compound	symmetry	case	functional	remark	result
single gas-phase pair of neutral Br and Cd atoms	-	lowest-energy electronic solution found, classical scattering integral over the repulsive part of the pair potential, energy as ECM	scalar-relativistic Hartree-Fock	not checked against measurements	momentum-transfer cross section (at 100 eV) 4.78 Å²; momentum-transfer cross section (at 300 eV) 3.04 Å²; momentum-transfer cross section (at 1000 eV) 1.71 Å²; momentum-transfer cross section (at 3000 eV) 0.890 Å²
amorphous In-Ga-Zn-O (In:Ga:Zn = 1:1:2)	-	In atom (bonded to 5 O; 3.18 Å from the defect) at an O vacancy holding one H (charge +1; as H on metal; the missing O was bonded to 2 Ga and 1 Zn; nearest metals Ga at 1.7 Å, Ga at 1.9 Å, Zn at 2.0 Å, In at 3.2 Å and Zn at 3.4 Å)	HSE06 on r2SCAN geometries	such values missed their lab check, which had only other elements; a learned potential made the glass	quadrupole coupling C_Q of ¹¹⁵In -337 MHz
cubic La₂O₃	#206	Bi_{La} center, Wyckoff 8a site with 6 O neighbours, mean distance 2.45 Å, chemical potentials set to the elemental phases	r2SCAN with HSE06 band edges	not checked against measurements	formation energy with Fermi level in mid gap 6.19 eV; most stable charge with Fermi level in mid gap 0.00 e
H-saturated Si(100)-2×1 (two H per dimer, one on each Si)	-	band of the Si-Cl stretch of Cl bonded to Si (mixed with the Si-Si stretch of Si bonded to three Cl and Si; one mode per cell) at the reacting site after the step Si-H* + SiCl4 → Si-SiCl3* + HCl, 1.2 nm² supercell	r2SCAN+rVV10	not checked against measurements; this method's intensities are noisy on Si and Ge, and weak ones by twofold or more; the product may have lower forms	infrared intensity (per cell, field normal to the surface) 25 km/mol
O3 adsorbed on bare cubic TaN(100), distorted	-	coverage 0.65 per nm², reacted: split into 3 × O (on Ta), 2 O-O bonds opened	vdW-DF2	the same calculation in r2SCAN+rVV10 missed its lab check; the product may have another structure in this method; the thin slab distorts; the surface is metastable, as it has a lower form; other products may be lower	reactive adsorption energy from the gas (negative if exothermic) -17.26 eV
CoSi film grown by thermal ALD from successive CoCl₂, SiHCl₃ and H₂ exposures, in that order, on Co/Si-terminated CoSi(100)	-	doses: 10 Pa for 2 s then 100 Pa for 10 s then 100 Pa for 10 s, with 5 s purges	a mean-field microkinetic model on RPBE//rev-vdW-DF2 (worse than guessing on published processes)	this model missed its lab check; growth from the precursor alone may be false; some by-products' volatility is assumed; self-limited growth, off the film's composition	net Co growth per cycle (200 °C) 3.4 atoms/nm²; net Si growth per cycle (200 °C) 1.3 atoms/nm²
an O vacancy with added H near the interface of amorphous Al2O3 on amorphous InGaZnO4	-	0.6 Å into the amorphous Al2O3 from interface 1	HISS	one site in one model; a lower structure may be missing; the passivant doesn't stay bonded at the defect; its depth differs with its charge; not checked against measurements	binding energy (positive if bound) relative to a free H atom (Fermi level at the VBM of amorphous InGaZnO4) 5.93 eV; binding energy (positive if bound) relative to a free H atom (Fermi level at mid-gap of amorphous InGaZnO4) 4.16 eV; binding energy (positive if bound) relative to a free H atom (Fermi level at the CBM of amorphous InGaZnO4) 2.38 eV
gas-phase reaction AlH2(NEt2) → AlH2(NHEt) + C2H4	-	-	ωB97M-V//PBE0-D3(BJ)	not checked against measurements	activation enthalpy at 298 K (one step) 309.6 kJ/mol; Gibbs energy of activation at 298 K and 1 bar (one step) 308 kJ/mol; Gibbs energy of activation at 500 K and 1 bar (one step) 307 kJ/mol; Gibbs energy of activation at 700 K and 1 bar (one step) 305 kJ/mol
an α-In2Se3-type monolayer of In2S3	-	at +1% biaxial strain, relaxed from a polar start, fourfold metal below and sixfold above	r²SCAN	not checked against measurements	lattice constant 3.928 Å; thickness between its outer atomic planes 6.29 Å; height of the middle anion above the metals' mean 0.384 Å; out-of-plane 2D polarization (positive upward) -14.16 pC/m; electrostatic potential step (vacuum above minus below) -1.599 V; mean in-plane 2D stress (positive if tensile) 1.14 N/m
VSi₂	#180	H at a vacancy trap on the V sublattice, H coordination: 1 V + 2 Si, incl. E_f of the V vacancy, μ_H from H₂(g), μ_V from elemental V	PBEsol on rescaled r2SCAN geometries	not checked against measurements	solution energy (without zero-point energy) 3.49 eV; solution energy (with zero-point energy from r2SCAN) 3.55 eV
hydroxylated ZrO₂(1̄11) in the monoclinic phase, with 4.5 bridging OH/nm²	-	reaction O-H* + MoOF4 → O-MoOF3* + HF, 10 Pa gas pressure, 1.33 nm² cell	transition-state theory on HSE06-D3(BJ)//r2SCAN+rVV10	r2SCAN+rVV10 missed its lab check on sticking probabilities; a lower path may exist	log10 of the reverse rate constant in s⁻¹ (250 °C) 3.3; log10 of the reaction probability per collision (250 °C) 0.0
monoclinic HfO₂(010) film with Mo(110) top and bottom electrodes and 5.6 × 10¹⁴ cm⁻² of extra oxygen	-	Mo atom (bonded to 14 Mo at 2.67 to 3.20 Å; 4.4 Å into the electrode from the electrode's outer plane) in a stack	r²SCAN	one small model of the interface	Bader charge of Mo (ground state) -0.01 e
low-density amorphous structure of InGaZnO₄ at 5.24 grams per cubic centimetre	-	Zn atom (bonded to 4 O; 3.96 Å from the defect) at an O vacancy holding one H (charge +1; as H on metal; the missing O was bonded to 2 In and 1 Ga; nearest metals In at 2.0 Å, Ga at 2.0 Å, In at 2.1 Å, Ga at 3.0 Å and In at 3.5 Å)	r²SCAN	not checked against measurements; a learned potential made the glass; without the cell's charged background, about 0.2 eV higher per unit of positive charge; with the core hole its sign may differ	initial-state Zn 1s binding-energy shift (relative to its element's mean in the defect-free film) -0.21 eV; initial-state Zn 1s binding-energy shift (relative to the same atom without the defect) -0.21 eV
asymmetric 10.9° tilt grain boundary about [0001], (1 -2 1 0)/(1 -3 2 0) in hcp Ru	-	-	RPBE	not checked against measurements; a lower structure may exist	grain boundary energy 1.41 J/m²
gas-phase dissociation SrMe2⁺ → SrMe + CH3⁺	-	-	ωB97M-V//ωB97X-D3(BJ)	not checked against measurements	dissociation energy at 0 K 5.16 eV
the reaction SiH2N(CH3)2* → N(CH3)2* + SiH2* on Mo(321)	-	-	r2SCAN+rVV10//rev-vdW-DF2	not checked against measurements	reaction energy (each species adsorbed separately) -0.83 eV
lone zinc adatom on suspended monolayer 1H-MoS₂ with one oxygen dopant replacing an S atom of the upper face	-	relaxed adsorption geometry, approach from above	r2SCAN+rVV10	-	Bader charge of Zn 0.23 e; Hirshfeld moment of Zn 0.00 μB; net spin moment 0 μB; shortest Zn-O distance 2.28 Å
Ti(CH₃)₂Cl₂ adsorbed on the Al-terminated (110) surface of γ-TiAl	-	-	r2SCAN+rVV10//rev-vdW-DF2	the same calculation in rev-vdW-DF2 missed its lab check; the slab's lower magnetic state isn't used	formation energy (against Ti(s), CH4(g), HCl(g) and H2(g)) -3.58 eV
Al3Sc	Pm-3m	Al on Sc's site	RPBE + dilute-defect thermodynamics with r2SCAN vibrations	not checked against measurements	log10 of the equilibrium concentration per lattice site at 400 °C (stoichiometric crystal) -10.9; log10 of the equilibrium concentration per lattice site at 400 °C (0.2 at.% excess Al) -3.3; log10 of the equilibrium concentration per lattice site at 400 °C (0.2 at.% excess Sc) -18.2
β-Si3N4	P63/m	Sn on Si's site, neutral	r²SCAN	-	distance from Sn to N (the 3 nearest N) 1.97 Å; stretching force constant between Sn and N (the 3 nearest N) 18.2 eV/Å²; distance from Sn to N (the 4th nearest N) 1.98 Å; stretching force constant between Sn and N (the 4th nearest N) 16.8 eV/Å²
gadolinium-doped Hf₀.₅Zr₀.₅O₂ in the polar Pca2_1 phase, Gd on 6.25% of cation sites with compensating V_O on 1.56% of O sites	-	zero stress, one Hf₁₅Zr₁₅Gd₂O₆₃ special quasirandom structure (SQS)	GGA-PBEsol	not checked against measurements	mean optical permittivity 5.26
amorphous In-Ga-Zn-O (In:Ga:Zn = 3:1:2)	-	O atom (bonded to 2 In and 2 Zn; 3.14 Å from the defect) at an O vacancy holding two H (charge 0; as two H on metals; the missing O was bonded to 4 In; nearest metals In at 1.9 Å, In at 2.2 Å, In at 2.4 Å, In at 2.4 Å and Ga at 3.4 Å)	HSE06 on r2SCAN geometries	such values missed their lab check; a learned potential made the glass	quadrupole coupling C_Q of ¹⁷O 2.18 MHz
cubic Laves phase YAl₂	-	crystal structure from r2SCAN	HSE06 + Boltzmann transport with a constant mean free path	the same calculation in r2SCAN missed its lab check	apparent carrier density from the size of the mean Hall coefficient at 295 K 2.47 ×10²² cm⁻³; Hall mobility at 295 K per nm of mean free path 1.39 cm²/(V s)
isolated slab with 8 metal-atom layers built from bulk ferroelectric Pca21 HfO₂ in the (100) orientation	-	polarization along c, fluorine substituted for oxygen 2:1 on both surfaces, 2 O replaced per surface per 25 Å² cell	r2SCAN+rVV10	not checked against measurements	change from the bulk in the spacing between cation layers 1 and 2 (counted from the surface, mean of both faces) 0.9 %; change from the bulk in the spacing between cation layers 2 and 3 (counted from the surface, mean of both faces) 0.0 %; change from the bulk in the spacing between cation layers 3 and 4 (counted from the surface, mean of both faces) 0.0 %; change from the bulk in the spacing between cation layers 4 and 5 (counted from the surface, mean of both faces) 0.0 %